RuAl(110) with 1.0 F per nm² on its terrace, etch step *RuF + *F → RuF2(g) (the Ru is an adatom, and takes F from the terrace), 1.00 nm² cell / RPBE//r2SCAN+rVV10 (remark: not checked against measurements; its electronic state is in doubt; r2SCAN+rVV10's magnetism here may be an artefact; the product is barely a minimum) / energy barrier of the back reaction from the adsorbed products 0.04 eV
gaseous Co(SiHCl2)(tmeda)Cl, tmeda: tetramethylethylenediamine / ωB97M-V//ωB97X-D3(BJ) / quartet-to-doublet spin-state energy difference, E_doublet − E_quartet 37.8 kJ/mol